DFT results

Within isotropic Eliashberg theory in r2SCAN, Y4CN (Imma) is found to have an isotropic Eliashberg T_c (r2SCAN, SOC-corrected where applicable) of 0.0 K. SbTe (P-3m1) was studied in HSE06 with spin-orbit coupling, where its HSE06 band gap including spin–orbit coupling equals 0.00 eV, its E_inv (HSE06, negative for inverted bands) equals -0.35 eV and its HSE06 topological band gap equals 0.00 eV. Fe4WO9 (P-1) was studied in r2SCAN+U, where its heat of formation equals -1.80 eV/atom. Within DFT (r2SCAN), Ta2BeB2 (P4/mbm) is found to have a current spin polarization P (majority minus minority) of 0.00 %, a lowest plasma frequency ω_p along any direction of 4.63 eV, an ω_p (maximum over directions) of 5.25 eV, a ρλ product of 10.8 10⁻¹⁶ Ω m², a ρλ along the best axis of 10.4 10⁻¹⁶ Ω m² and a ρλ figure of merit along the least favorable axis of 11.5 10⁻¹⁶ Ω m². Li2La2Pr4Ga (I4/mmm) was studied in DFT-PBEsol, where its minimum optical phonon frequency at q = 0 equals 27 1/cm, its highest Γ-point phonon frequency without LO–TO splitting equals 326 1/cm and its frequency ω for in-phase motion of lanthanum and its periodic copies equals 63 1/cm. Within r2SCAN+U, Gd2CuTiO6 (P2_1/m) is found to have a max. atomic moment of 6.86 μ_B, a net magnetization of 0.00 T and an energy of the lowest non-ferromagnetic order relative to the ferromagnetic state of -37 meV per magnetic atom. BONH2 (P2_1/m) was studied in HSE06+D3, where its average volume per atom equals 8.8 Å3/atom. Pt2Ag4Zn (I4/mmm) was studied in r2SCAN, from the Fermi surface, where its mean plasma energy ħω_p equals 7.63 eV. Within r2SCAN+rVV10, KPrSnSe3 (P3m1) is found to have a density of 4.92 g/cm3 and an energy above the convex hull of competing phases of 41 meV atom⁻¹. Within DFT (r2SCAN), K3SrTe (P4/nmm) is found to have a bulk modulus B_0 of 7 GPa. Within DFT (r2SCAN), NbGaSi (Cmcm) (spin-orbit: if heavy) is found to have a line resistivity at 8 nm linewidth and 300 K (square cross-section, r2SCAN with any spin-orbit coupling correction) of 27.8 μΩ-cm. Within r2SCAN+rVV10, the MgPdO3(0001) surface (P-31c) is found to have an ionisation energy of 7.94 eV. the Y3InN(100) surface (Pm-3m) was studied in DFT (r2SCAN), where its γ_surf equals 1.17 J/m^2. Within DFT (r2SCAN), B2 TiOs is found to have a shear modulus of 147 GPa and an elastic modulus of 372 GPa. Within DFT (r2SCAN), Zr2NiAs2 (P6_3/mmc) is found to have a magnetic moment of 0.00 μB/atom. Within DFT (r2SCAN), B2 RhAl (Pm-3m) (spin-orbit: if heavy) is found to have a lowest principal value of ρ_e-ph at 300 K from r2SCAN with any correction for spin-orbit interaction of 4.19 μΩ-cm, a maximum-to-minimum directional resistivity ratio from r2SCAN with any spin-orbit coupling correction of 1.00, a phonon-limited resistivity at 77 K from the Ziman formula (r2SCAN, including any spin-orbit correction) of 0.48 μΩ-cm, a r2SCAN phonon-limited temperature coefficient of resistivity α at 300 K with any correction for spin-orbit coupling of 0.392 % per K, a r2SCAN Drude scattering time τ of electrons at 300 K, including any SOC correction of 47.3 fs and a r2SCAN plasma energy including any spin-orbit correction of 4.97 eV. CdNiO2 (R-3m) was studied in r2SCAN+U, where its calculated band gap equals 0.98 eV. In2GeS (Pna2_1) (temperature: 900, bands: hse06, carriers: holes, doping: 19) was studied in r2SCAN's bands fitted to HSE06's (with spin-orbit coupling), where its energy gap E_g of the band structure used, at the HSE06+SOC level equals 0.71 eV. Within DFT (r2SCAN), Rb2Zn3Sn2Sb6 (I-43m) is found to have a magnetic moment of 0.00 μB/atom. Zr3NbN2 (Amm2) was studied in DFT-PBEsol, where its heat of formation equals -1.28 eV/atom. BiSnTe (Imm2) was studied in DFT (r2SCAN), where its density equals 7.45 g/cm3, its energy above the convex hull of competing phases equals 59 meV atom⁻¹, its cohesion energy equals 2.72 eV/atom and its total density of states (TDOS) at E_F equals 0.02 per eV per atom. Within Boltzmann equation in r2SCAN+rVV10, ordered CdTe0.75S0.25 (Pmm2) is found to have a r2SCAN BTE coherent share of κ_lat at 300 K of 2.65 %, a ratio of largest to smallest principal lattice thermal conductivity at 300 K from the phonon Boltzmann equation at the r²SCAN level of 1.20, a lattice contribution to the thermal conductivity along the least conducting axis at 300 K, calculated by solving the BTE with the r²SCAN functional of 3.03 W/(m K), a mean fractional phonon linewidth at T = 300 K from r²SCAN Boltzmann transport calculations of 2.61 % and a directionally averaged lattice thermal conductivity κ_L at 300 K from the r2SCAN phonon BTE of 3.24 W/(m K). Within DFT (r2SCAN), NbTc2Ge (Fm-3m) is found to have a magnetic moment of 0.00 μB/atom. Within r2SCAN+U, Mg4WO5 (I4/m) is found to have a bulk modulus B_0 of 174 GPa.